{"compound": "PdKCsPo2", "space_group": "Pmmn, #59", "method": "hybrid DFT (HSE06)", "theoretical E_gap [eV]": 0.56}
{"compound": "Ti2NaKO5", "space_group": "Cm, #8", "method": "DFT (r2SCAN)", "mass density [g/cm3]": 2.96, "decomposition energy (negative if stable) [meV atom⁻¹]": 39, "cohesion energy [eV/atom]": 5.71}
{"compound": "Mn3Ca2O8", "space_group": "C2/m, #12", "system": "element: Mn", "method": "PBEsol+U+V", "mean U_LR [eV]": 7.35, "average intersite interaction V with the ligands from linear-response theory [eV]": 1.19, "d-orbital contribution to the valence band maximum from PBEsol+U+V [%]": 6}
{"compound": "PaPb2O4I", "space_group": "P4/mmm, #123", "method": "r2SCAN+rVV10", "V/N [Å³/atom]": 18.7}
{"compound": "ZnTiB2O6", "space_group": "R-3, #148", "method": "hybrid DFT (HSE06)", "E_f [eV/atom]": -2.50}
{"compound": "Cr9PdK2S16", "space_group": "P-1, #2", "method": "hybrid DFT (HSE06)", "Eg (HSE06) [eV]": 0.84}
{"compound": "Sr3P2", "space_group": "P-3m1, #164", "method": "DFT (PBE)", "V/N [Å³/atom]": 31.9}
{"compound": "FeLi3O4", "space_group": "C2/c, #15", "method": "r2SCAN+U", "E_f [eV/atom]": -1.80}
{"compound": "InPr2Sb4", "space_group": "P-4m2, #115", "method": "DFT (PBEsol)", "V/N [Å³/atom]": 29.2}
{"compound": "ThGe2O6", "space_group": "P63/mcm, #193", "method": "hybrid DFT (HSE06)", "theoretical smallest direct gap [eV]": 6.41}
{"compound": "ReNbY2N6", "space_group": "P21, #4", "method": "DD-r2SCANH with spin-orbit coupling", "excess of the smallest direct bandgap over the fundamental bandgap at the DD-r2SCANH level [eV]": 0.04}
{"compound": "CaLiSb", "space_group": "Pnma, #62", "method": "DFT (r2SCAN)", "V/N [Å³/atom]": 24.6}